DFT results

Compound; System; Method; Remark; Result
amorphous-phase SnO₂; one H2 molecule; transition-state theory on r²SCAN+rVV10; "not checked against measurements; a learned potential made the glass; for the intact gas, which may also react with the glass; uncertain by an order of magnitude or more; a real film may be far more permeable; in some cells a lower path may be missing"; "base-10 logarithm of the dilute-gas permeability P in mol/(m s Pa) at 25 °C, median across 5 cells -49.3; base-10 logarithm of the dilute-gas permeability P in mol/(m s Pa) at 200 °C, median across 5 cells -36.2; base-10 logarithm of the dilute-gas permeability P in mol/(m s Pa) at 400 °C, median across 5 cells -29.6"
amorphous-phase Hf₂Si₂O₅N₂; one H2O molecule, at one cell's bottleneck, in a ring of 3 Hf, 2 Si, 1 N and 4 O atoms, centred 1.84 Å from the nearest atom of the undisturbed glass, closest contact H to O 1.45 Å; transition-state theory on r²SCAN+rVV10; "not checked against measurements; a learned potential made the glass; may hold only below about 10^-5 Pa; for the intact gas, which may also react with the glass; uncertain by an order of magnitude or more; a real film may be far more permeable"; log10 permeability coefficient (mol m⁻¹ s⁻¹ Pa⁻¹) for that cell at 25 °C, dilute gas -41.5
amorphous-phase SiO₂; one HF molecule, at one cell's bottleneck, in a ring of 9 Si and 9 O atoms, centred 2.34 Å from the nearest atom of the undisturbed glass, closest contact H to O 1.68 Å; transition-state theory on r²SCAN+rVV10; "not checked against measurements; a learned potential made the glass; may hold only below about 10^4 Pa; uncertain by an order of magnitude or more; a real film may be far more permeable"; log10 permeability coefficient (mol m⁻¹ s⁻¹ Pa⁻¹) for that cell at 25 °C, dilute gas -15.4
amorphous-phase ZrSiO₄; one N2 molecule, at one cell's bottleneck, in a ring of 1 Zr, 6 Si and 7 O atoms, centred 1.69 Å from the nearest atom of the undisturbed glass, closest contact N to O 2.46 Å; transition-state theory on r²SCAN+rVV10; "not checked against measurements; a learned potential made the glass; uncertain by an order of magnitude or more; a real film may be far more permeable"; "log10 permeability coefficient (mol m⁻¹ s⁻¹ Pa⁻¹) for that cell at 25 °C, dilute gas -49.4; log10 permeability coefficient (mol m⁻¹ s⁻¹ Pa⁻¹) for that cell at 200 °C, dilute gas -36.9; log10 permeability coefficient (mol m⁻¹ s⁻¹ Pa⁻¹) for that cell at 400 °C, dilute gas -30.5; log10 permeability coefficient (mol m⁻¹ s⁻¹ Pa⁻¹) for that cell at 900 °C, dilute gas -24.0"
amorphous-phase GeSe₂; one HCl molecule, at one cell's bottleneck, centred 2.19 Å from the nearest atom of the undisturbed glass, closest contact H to Se 2.04 Å; transition-state theory on r²SCAN+rVV10; "not checked against measurements; a learned potential made the glass; uncertain by an order of magnitude or more; a real film may be far more permeable"; "log10 permeability coefficient (mol m⁻¹ s⁻¹ Pa⁻¹) for that cell at 200 °C, dilute gas -18.9; log10 permeability coefficient (mol m⁻¹ s⁻¹ Pa⁻¹) for that cell at 400 °C, dilute gas -17.8"
amorphous LaAlO3; one Ar atom; transition-state theory on r²SCAN+rVV10; "not checked against measurements; a learned potential made the glass; uncertain by an order of magnitude or more; a real film may be far more permeable; in some cells one of the path's saddles is unconfirmed, so the barrier may be too low"; "base-10 logarithm of the dilute-gas permeability P in mol/(m s Pa) at 25 °C, median across 5 cells -70.4; base-10 logarithm of the dilute-gas permeability P in mol/(m s Pa) at 200 °C, median across 5 cells -49.7; base-10 logarithm of the dilute-gas permeability P in mol/(m s Pa) at 400 °C, median across 5 cells -39.2"
a-SiO₂ with OH:Si = 1:6 (Si₃₆O₇₅H₆ cell); one Cl2 molecule, at one cell's bottleneck, in a ring of 11 Si and 11 O atoms, centred 2.07 Å from the nearest atom of the undisturbed glass, closest contact Cl to O 2.68 Å; transition-state theory on r²SCAN+rVV10; "not checked against measurements; the glass is a bond-switching model; may hold only below about 10^3 Pa; counted from a lower form of the glass; a lower path may be missing; uncertain by an order of magnitude or more; a real film may be far more permeable"; log10 permeability coefficient (mol m⁻¹ s⁻¹ Pa⁻¹) for that cell at 25 °C, dilute gas -50.4
amorphous-phase GeS₂; one HCl molecule; transition-state theory on rev-vdW-DF2 on r²SCAN+rVV10 geometries; "not checked against measurements; a learned potential made the glass; may hold only below about 10^4 Pa; for the intact gas, which may also react with the glass; may be too low, as a cell with no path isn't counted; uncertain by an order of magnitude or more; a real film may be far more permeable; in some cells the top is approximate, as no saddle converged"; base-10 logarithm of the dilute-gas permeability P in mol/(m s Pa) at 25 °C, median across 4 cells -22.3
amorphous SiOₓ with x = 1.5 (modelled as Si44O66); one N2 molecule, at one cell's bottleneck, in a ring of 6 Si and 6 O atoms, centred 1.96 Å from the nearest atom of the undisturbed glass, closest contact N to O 2.44 Å; transition-state theory on r²SCAN+rVV10; "not checked against measurements; the glass is a bond-switching model; uncertain by an order of magnitude or more; a real film may be far more permeable"; "log10 permeability coefficient (mol m⁻¹ s⁻¹ Pa⁻¹) for that cell at 25 °C, dilute gas -43.8; log10 permeability coefficient (mol m⁻¹ s⁻¹ Pa⁻¹) for that cell at 200 °C, dilute gas -33.2; log10 permeability coefficient (mol m⁻¹ s⁻¹ Pa⁻¹) for that cell at 400 °C, dilute gas -27.8; log10 permeability coefficient (mol m⁻¹ s⁻¹ Pa⁻¹) for that cell at 900 °C, dilute gas -22.3"
amorphous-phase TiSi₂O₆; one Xe atom, at one cell's bottleneck, in a ring of 3 Ti, 6 Si and 9 O atoms, centred 1.66 Å from the nearest atom of the undisturbed glass, closest contact Xe to Ti 2.81 Å; transition-state theory on r²SCAN+rVV10; "not checked against measurements; a learned potential made the glass; uncertain by an order of magnitude or more; a real film may be far more permeable"; "log10 permeability coefficient (mol m⁻¹ s⁻¹ Pa⁻¹) for that cell at 25 °C, dilute gas -52.8; log10 permeability coefficient (mol m⁻¹ s⁻¹ Pa⁻¹) for that cell at 200 °C, dilute gas -38.6; log10 permeability coefficient (mol m⁻¹ s⁻¹ Pa⁻¹) for that cell at 400 °C, dilute gas -31.4; log10 permeability coefficient (mol m⁻¹ s⁻¹ Pa⁻¹) for that cell at 900 °C, dilute gas -24.1"
amorphous-phase Ta₂O₅; one Ne atom, at one cell's bottleneck, in a ring of 5 Ta and 5 O atoms, centred 1.82 Å from the nearest atom of the undisturbed glass, closest contact Ne to O 2.48 Å; transition-state theory on r²SCAN+rVV10; "not checked against measurements; a learned potential made the glass; the top is approximate, as no saddle converged; uncertain by an order of magnitude or more; a real film may be far more permeable"; "log10 permeability coefficient (mol m⁻¹ s⁻¹ Pa⁻¹) for that cell at 25 °C, dilute gas -21.3; log10 permeability coefficient (mol m⁻¹ s⁻¹ Pa⁻¹) for that cell at 200 °C, dilute gas -18.6; log10 permeability coefficient (mol m⁻¹ s⁻¹ Pa⁻¹) for that cell at 400 °C, dilute gas -17.1"
amorphous SiO_x network with stoichiometry x = 1.75 (represented by Si₄₀O₇₀); one NH3 molecule, at one cell's bottleneck, in a ring of 7 Si and 7 O atoms, centred 1.78 Å from the nearest atom of the undisturbed glass, closest contact N to Si 1.93 Å; transition-state theory on r²SCAN+rVV10; "not checked against measurements; the glass is a bond-switching model; may hold only below about 10^3 Pa; uncertain by an order of magnitude or more; a real film may be far more permeable"; log10 permeability coefficient (mol m⁻¹ s⁻¹ Pa⁻¹) for that cell at 25 °C, dilute gas -25.3